First-principles data

[MACE-MPA-0 (machine-learned potential)] HfTi2ZrSe7Te, two-dimensional (2D) nanosheet: mixing energy relative to isostructural Hf3ZrSe7Te and Ti3ZrSe7Te sheets = 5.655 meV per atom